Computed values

LaBaAgTeO6 (space group F-43m, no. 216) by r²SCAN (remark: doubtful) -> directional harmonic mean hole mass ⟨1/m<sub>h</sub>*⟩⁻¹ 0.768 m_0
InGaAlN<sub>3</sub> (space group P3m1) by AM05 -> directional harmonic mean hole mass ⟨1/m<sub>h</sub>*⟩⁻¹ 0.517 m_0
LiHgPO4 (space group Pnma, orthorhombic) by revPBE -> directional harmonic mean hole mass ⟨1/m<sub>h</sub>*⟩⁻¹ 1.768 m_0
ZnHgS<sub>2</sub> (space group P-4m2) by GGA-PBEsol -> directional harmonic mean hole mass ⟨1/m<sub>h</sub>*⟩⁻¹ 0.159 m_0, shear modulus (VRH average) 23.16 GPa, Hill Young's modulus E<sub>H</sub> 62.49 GPa, elastic stiffness c11 105.8 GPa, elastic stiffness c12 39.47 GPa
Mo<sub>2</sub>S<sub>3</sub>Se (space group Imm2) by rev-vdW-DF2 -> directional harmonic mean hole mass ⟨1/m<sub>h</sub>*⟩⁻¹ 0.836 m_0
HfSi3O8 (space group C2/m), on the lattice of GeSi3O8 by GGA-PBE -> directional harmonic mean hole mass ⟨1/m<sub>h</sub>*⟩⁻¹ 1.488 m_0
RbLaHf<sub>2</sub>S<sub>6</sub> (space group P4/mmm) by AM05 -> directional harmonic mean hole mass ⟨1/m<sub>h</sub>*⟩⁻¹ 0.684 m_0
Sb<sub>2</sub>Se<sub>2</sub>Te, 2D sheet, +1.5% uniaxial strain in its plane, at right angles to a shortest lattice vector by r²SCAN -> directional harmonic mean hole mass ⟨1/m<sub>h</sub>*⟩⁻¹ 0.669 m_0, energy difference ΔE with respect to the unstrained lattice 1.247 meV per atom, uniaxial membrane stress (negative in compression) 0.926 N/m
GeSi<sub>4</sub>C<sub>5</sub> (space group I-4m2), -1.2% uniaxial strain along [110] by GFN1-xTB (tight binding) (remark: doubtful) -> directional harmonic mean hole mass ⟨1/m<sub>h</sub>*⟩⁻¹ 0.698 m_0
Mg2SnGeN4 (space group Pc) by GLLB-SC -> directional harmonic mean hole mass ⟨1/m<sub>h</sub>*⟩⁻¹ 0.694 m_0
AgH<sub>4</sub>YO<sub>4</sub> (space group P2/m) by vdW-DF2 (remark: doubtful) -> directional harmonic mean hole mass ⟨1/m<sub>h</sub>*⟩⁻¹ 2.454 m_0
Zn<sub>4</sub>SSe<sub>2</sub>Te (space group Aem2) by GGA-PBEsol -> directional harmonic mean hole mass ⟨1/m<sub>h</sub>*⟩⁻¹ 0.238 m_0